{"formula": "BrPb8S9Se2Sn4", "sg": "#8", "case": "dopants on nearby sites", "xc": "MACE-MPA-0 (machine-learned potential)", "remark": "doubtful: it includes the strain energy of another functional's geometry", "interaction energy of the pair (negative for attraction) [eV]": 0.004}
{"formula": "PS9Te2Zr6", "case": "2D sheet, long dopant–dopant distance", "xc": "r2SCAN+SOC", "remark": "doubtful: it includes the strain energy of another functional's geometry", "interaction energy of the pair (negative for attraction) [eV]": -0.620}
{"formula": "As9In8Lu", "sg": "#160", "case": "long dopant–dopant distance", "xc": "PET-MAD-S 1.6 (machine-learned potential)", "interaction energy of the pair (negative for attraction) [eV]": -0.002}
{"formula": "Pt2Ni4Al5Ga", "sg": "I4mm", "case": "far pair", "xc": "HISS", "remark": "doubtful: it includes the strain energy of another functional's geometry", "interaction energy of the pair (negative for attraction) [eV]": 0.203}